| Crystal | Symmetry | Functional | Volume [Å³/atom] |
|---|---|---|---|
| ordered In₀.₅Ga₀.₅As₀.₅Sb₀.₅ | P3m1, No. 156 | optB88-vdW | 29.7 |
| Zn2Al5 | C2/m | r2SCAN | 15.6 |